With one-shot HSE06 on r2SCAN+rVV10 orbitals and geometries, we obtain for an unsupported 6-cation-layer (111) slab cleaved from ferroelectric o-ZrO$_2$ (Pca21) (polar axis c, with 1 × (OH⁻ added on the positive face and H⁺ added on the negative face), doped with 1 Ti for Zr per 46 Å² cell, dopants in the outermost cation layer at the polarization's negative face) (remark: not checked against measurements) a solution energy (taking up rutile TiO2 and giving off monoclinic ZrO2) of 0.250 eV per Ti.
Calculations on a free-standing (111) film of 6 cation layers cut from polar orthorhombic (Pca21) Hf0.5Zr0.5O2 (polar axis c, Hf and Zr in alternate planes, with 1 × (OH⁻ added on the positive face and H⁺ added on the negative face), doped with 1 Ti for Hf per 45 Å² cell, dopants in the outermost cation layer at the polarization's positive face) with r2SCAN+rVV10 (remark: not checked against measurements) yield a solution energy (taking up rutile TiO2 and giving off monoclinic HfO2) of 0.005 eV per Ti.